Calculated properties

## BeGeP2 (I-42d)
r2SCAN, from the elastic constants results
longitudinal sound speed of a polycrystal: 7.38 km/s
shear sound speed of a polycrystal: 4.55 km/s
Debye temperature from the elastic constants: 573 K

## rutile GeO2 (P4_2/mnm)
r2SCAN, from the elastic constants results
longitudinal sound speed of a polycrystal: 8.50 km/s
shear sound speed of a polycrystal: 4.89 km/s
Debye temperature from the elastic constants: 755 K
experimental value: longitudinal speed of sound = 8.56 km/s (rutile, 298 K), transverse speed of sound = 4.9 km/s (rutile, 298 K), Debye temperature = 773.3 K (rutile, 293 K, from elastic constants, Hill average of single-crystal elastic constants, ultrasonic pulse)